Relaxed structures from a DFT study of C on O's site next to Y on Zr's site in ZrO2 (P21/c); at a 3-fold site of O

They can include metastable forms, forms that only their symmetry keeps from distorting, and reference structures, such as a clean host or a free molecule. Many lattices were held, and may come from another functional. Learned potentials proposed many of the starting structures, and made any amorphous part.

A supercell with the defect (1 C, 47 O, 1 Y and 23 Zr atoms, net moment 1 μB), relaxed in r2SCAN:
72
Lattice="-6.0151 5.2249 5.2704 -6.0151 -5.2249 5.2704 3.43 0 10.5114" pbc="T T T"
O -3.421 0.979 3.421
Zr -1.799 -0.224 3.745
Zr -4.692 -2.851 4.174
Zr -4.691 2.399 4.198
O -2.996 -1.714 4.481
O -1.106 1.281 5.142
O -5.782 -1.285 5.389
O -0.633 -1.281 5.352
O -5.784 3.96 5.431
O -3.891 -3.611 6.079
O -3.882 1.656 6.068
Zr -2.187 -2.402 6.35
Zr -2.14 2.762 6.367
Zr -5.104 0.178 6.791
Zr 0.066 0.207 6.782
O -3.395 -0.939 7.085
O -3.626 3.968 7.519
O -6.673 -3.91 7.773
O -6.716 1.311 7.761
O -1.536 1.32 7.768
O -6.235 -1.383 8.006
O -1.039 -1.343 7.995
O -6.299 3.873 8.008
O -4.319 -4.353 8.722
O -4.429 0.738 8.722
O -9.481 0.929 8.684
O 0.794 0.899 8.7
C -3.753 3.424 8.854
Zr -7.803 -0.257 9.017
Zr -2.627 -0.238 8.992
Zr 2.53 -0.197 8.968
Zr -5.648 2.321 9.331
Zr -5.508 -2.836 9.424
O -3.778 -1.772 9.709
O -9.061 -1.595 9.932
O -7.231 1.206 10.416
O -1.921 1.224 10.361
O -6.619 -1.296 10.617
O -1.467 -1.269 10.641
O -4.887 1.774 11.2
O 0.36 1.737 11.3
O -4.809 -3.436 11.36
Zr -3.05 -2.379 11.641
Y -3.025 2.786 11.616
Zr -5.946 0.236 11.993
Zr -0.817 0.228 12.044
Zr -11.182 0.222 12.108
O 0.861 -0.902 12.349
O -4.202 -0.814 12.303
O -4.229 4.456 12.305
O -7.521 1.359 13.018
O -2.396 -3.871 13.053
O -2.34 1.294 13.103
O -7.039 -1.321 13.193
O -1.911 -1.355 13.283
O -1.872 3.922 13.338
O -5.201 0.914 13.916
Zr -3.48 -0.203 14.25
Zr -8.461 -0.088 14.305
Zr -6.423 -2.819 14.66
Zr -6.369 2.429 14.684
O -4.683 -1.715 14.964
O -4.661 3.505 14.964
O -2.833 -3.957 15.678
O -7.949 1.345 15.726
O -2.818 1.275 15.677
O -7.441 -1.192 15.853
O -5.609 1.695 16.562
Zr -3.941 -2.397 16.871
Zr -3.933 2.833 16.884
Zr -6.834 0.229 17.341
O -5.157 -0.944 17.66

A supercell with the defect (1 C, 47 O, 1 Y and 23 Zr atoms, net moment 1 μB), relaxed in HSE06:
72
Lattice="-6.0151 5.2249 5.2704 -6.0151 -5.2249 5.2704 3.43 0 10.5114" pbc="T T T"
O -3.415 0.986 3.407
Zr -1.805 -0.227 3.745
Zr -4.687 -2.855 4.178
Zr -4.686 2.396 4.199
O -3.006 -1.702 4.499
O -1.097 1.283 5.139
O -5.793 -1.286 5.396
O -0.646 -1.282 5.361
O -5.793 3.958 5.438
O -3.87 1.643 6.048
O -3.885 -3.625 6.056
Zr -2.192 -2.402 6.347
Zr -2.141 2.758 6.364
Zr -5.168 -4.997 6.837
Zr -5.099 0.179 6.79
Zr 0.07 0.209 6.788
O -3.405 -0.959 7.104
O -3.63 3.966 7.539
O -6.666 -3.911 7.769
O -6.703 1.309 7.755
O -1.524 1.323 7.764
O -6.247 -1.379 8.015
O -1.051 -1.34 8.005
O -6.311 3.874 8.013
O -4.304 -4.319 8.686
O -4.409 0.765 8.69
O -9.472 0.941 8.668
O 0.81 0.928 8.678
C -3.775 3.459 8.874
Zr -7.811 -0.26 9.02
Zr -2.63 -0.24 8.99
Zr 2.529 -0.199 8.965
Zr -5.646 2.314 9.328
Zr -5.503 -2.838 9.424
O -3.797 -1.742 9.734
O -9.064 -1.594 9.942
O -7.22 1.207 10.409
O -1.906 1.225 10.355
O -6.631 -1.3 10.627
O -1.481 -1.27 10.649
O -4.872 1.743 11.177
O -4.788 -3.47 11.329
O 0.372 1.72 11.287
Zr -3.052 -2.379 11.637
Y -3.029 2.783 11.616
Zr -5.943 0.236 11.995
Zr -0.813 0.227 12.046
O -4.222 -0.846 12.333
O -4.253 4.425 12.338
O 0.848 -0.92 12.372
O -2.384 -3.878 13.044
O -7.507 1.359 13.009
O -2.33 1.287 13.095
O -7.051 -1.321 13.202
O -1.926 -1.359 13.29
O -1.885 3.921 13.346
O -5.183 0.938 13.895
Zr -3.482 -0.207 14.249
Zr -8.459 -0.086 14.302
Zr -6.416 -2.819 14.667
Zr -6.358 2.43 14.685
O -4.697 -1.691 14.994
O -4.675 3.531 14.993
O -2.824 -3.955 15.673
O -7.935 1.35 15.713
O -2.806 1.277 15.67
O -7.456 -1.188 15.859
O -5.596 1.679 16.544
Zr -3.946 -2.391 16.873
Zr -3.936 2.836 16.886
Zr -6.827 0.232 17.341
O -5.169 -0.96 17.682

A supercell with the defect (1 C, 47 O, 1 Y and 23 Zr atoms, net moment 1 μB), relaxed in PBEsol:
72
Lattice="-6.0151 5.2249 5.2704 -6.0151 -5.2249 5.2704 3.43 0 10.5114" pbc="T T T"
O -3.419 0.977 3.419
Zr -1.796 -0.231 3.744
Zr -4.695 -2.858 4.176
Zr -4.693 2.393 4.198
O -2.999 -1.713 4.484
O -1.103 1.282 5.144
O -5.786 -1.282 5.388
O -0.637 -1.279 5.352
O -5.786 3.963 5.428
O -3.891 -3.607 6.073
O -3.877 1.657 6.064
Zr -2.186 -2.395 6.347
Zr -2.134 2.763 6.364
Zr -5.171 -4.991 6.837
Zr -5.104 0.187 6.791
Zr 0.068 0.213 6.786
O -3.399 -0.941 7.089
O -3.634 3.964 7.531
O -6.673 -3.907 7.775
O -6.714 1.311 7.76
O -1.533 1.319 7.769
O -6.236 -1.381 8.007
O -1.042 -1.345 7.997
O -6.294 3.874 8.006
O -4.311 -4.347 8.711
O -4.414 0.754 8.709
O -9.478 0.928 8.685
O 0.8 0.908 8.694
C -3.764 3.434 8.848
Zr -7.801 -0.265 9.017
Zr -2.622 -0.245 8.99
Zr 2.531 -0.204 8.968
Zr -5.649 2.315 9.33
Zr -5.507 -2.842 9.426
O -3.785 -1.763 9.716
O -9.059 -1.602 9.931
O -7.232 1.204 10.417
O -1.918 1.222 10.362
O -6.619 -1.297 10.618
O -1.47 -1.268 10.643
O -4.879 1.766 11.191
O -4.797 -3.448 11.35
O 0.364 1.734 11.297
Zr -3.045 -2.371 11.641
Y -3.022 2.79 11.613
Zr -5.951 0.243 11.993
Zr -0.817 0.234 12.046
O -4.211 -0.823 12.313
O -4.238 4.442 12.322
O 0.859 -0.906 12.357
O -7.518 1.361 13.017
O -2.394 -3.871 13.053
O -2.338 1.296 13.1
O -7.039 -1.323 13.193
O -1.915 -1.356 13.283
O -1.875 3.92 13.338
O -5.197 0.919 13.911
Zr -3.48 -0.211 14.249
Zr -8.452 -0.093 14.304
Zr -6.431 -2.824 14.662
Zr -6.369 2.422 14.687
O -4.691 -1.708 14.973
O -4.668 3.511 14.975
O -2.834 -3.956 15.679
O -7.946 1.345 15.726
O -2.815 1.275 15.676
O -7.444 -1.191 15.857
O -5.605 1.693 16.561
Zr -3.941 -2.388 16.87
Zr -3.931 2.839 16.883
Zr -6.836 0.236 17.345
O -5.162 -0.946 17.665

A supercell with the defect (1 C, 47 O, 1 Y and 23 Zr atoms, net moment 1 μB), relaxed in RPBE:
72
Lattice="-6.0151 5.2249 5.2704 -6.0151 -5.2249 5.2704 3.43 0 10.5114" pbc="T T T"
O -3.426 0.974 3.431
Zr -1.798 -0.227 3.744
Zr -4.696 -2.854 4.178
Zr -4.696 2.397 4.198
O -2.991 -1.723 4.467
O -1.114 1.279 5.141
O -0.623 -1.275 5.346
O -5.773 -1.282 5.388
O -5.775 3.963 5.428
O -3.895 -3.605 6.102
O -3.885 1.661 6.079
Zr -2.181 -2.397 6.351
Zr -2.132 2.763 6.362
Zr -5.171 -5.001 6.841
Zr -5.107 0.183 6.794
Zr 0.071 0.208 6.778
O -3.388 -0.926 7.071
O -3.627 3.958 7.523
O -6.682 -3.906 7.775
O -6.724 1.315 7.764
O -1.546 1.316 7.769
O -6.226 -1.387 8.003
O -1.025 -1.349 7.986
O -6.29 3.872 8.007
O -9.486 0.922 8.698
O 0.777 0.866 8.724
O -4.338 -4.387 8.759
O -4.437 0.723 8.751
C -3.745 3.405 8.853
Zr -7.798 -0.258 9.015
Zr -2.623 -0.243 8.99
Zr 2.533 -0.2 8.967
Zr -5.645 2.326 9.337
Zr -5.507 -2.839 9.423
O -3.759 -1.803 9.682
O -9.059 -1.597 9.924
O -7.242 1.204 10.421
O -1.936 1.223 10.364
O -6.608 -1.291 10.611
O -1.454 -1.267 10.634
O -4.906 1.809 11.23
O 0.347 1.755 11.314
O -4.83 -3.399 11.392
Zr -3.05 -2.373 11.643
Y -3.023 2.792 11.611
Zr -5.948 0.241 11.991
Zr -0.823 0.234 12.041
O 0.872 -0.883 12.325
O -4.179 -0.777 12.269
O -4.202 4.489 12.268
O -7.539 1.357 13.024
O -2.408 -3.863 13.062
O -2.352 1.304 13.105
O -7.027 -1.326 13.186
O -1.898 -1.353 13.28
O -1.862 3.92 13.332
O -5.221 0.883 13.939
Zr -3.478 -0.205 14.249
Zr -8.461 -0.1 14.312
Zr -6.43 -2.823 14.654
Zr -6.373 2.422 14.683
O -4.666 -1.743 14.932
O -4.641 3.473 14.93
O -2.843 -3.962 15.683
O -7.962 1.338 15.737
O -2.828 1.27 15.681
O -7.426 -1.196 15.852
O -5.619 1.712 16.579
Zr -3.941 -2.394 16.867
Zr -3.932 2.836 16.883
Zr -6.839 0.234 17.344
O -5.147 -0.927 17.639
